Simulation summary

(100)-oriented tetragonal ScRu2Ga2 surface [P4/mbm], 3.5 Å film | HSE06 (remark: doubtful: it includes the strain energy of another functional's geometry) | surface energy per unit area 1.83 J/m2
(10-10)-oriented hexagonal ScRuSi surface, 11.9 Å film | HISS+SOC | average DOS within approximately ±0.2 eV of the Fermi level 0.243 states/eV per atom